Computed values

- α-manganese sulfide, same cell size and shape as MgS: PBEsol density of states within about 0.2 eV of the Fermi level 0.467 states/eV per atom, mean Fermi velocity 4.915 10⁵ m/s, spin polarisation near the Fermi level 11.19 %, largest spin moment on one atom 4.273 μB [expt.: unstrained MnS (α, Fm-3m): ordered moment = 5 μB (for Mn, low temperature, neutron diffraction)]